When a C atom (in C4H11O3Si; bonded to 2 H, O and C; one of 2 alike) of the adsorbed product of the step O-Si(OEt)3* + H2O → O-Si(OH)(OEt)2* + EtOH (earlier: Si(OEt)4 binds at O-H and loses OEt as EtOH) on (101)-oriented α-cristobalite SiO2 with a single-silanol surface concentration of 4.9 × 10¹⁴ cm⁻² (coverage 0.61 per nm²) is calculated with r2SCAN ΔSCF on r2SCAN+rVV10 geometries (remark: not checked against measurements; the product may have lower forms), the core-level C 1s binding-energy shift (relative to C bonded to 2 H, O and C in gaseous Si(OEt)4) is 0.17 eV, the initial-state part of the C 1s shift (relative to C bonded to 2 H, O and C in gaseous Si(OEt)4) is 0.69 eV and the final-state (screening) part of the C 1s shift (relative to C bonded to 2 H, O and C in gaseous Si(OEt)4) is -0.52 eV.